Calculated properties

When Se substituting for As in B6As in R-3m (1 in 4) is calculated with PBEsol, the substitution energy is 1.4 eV.
When a P-on-N substitution (next to 6 Nb) in TaNb2N3 in P-6m2 (on 1 of 12 sublattice sites) is calculated with SevenNet-0 (machine-learned potential), the substitution energy is 2.6 eV.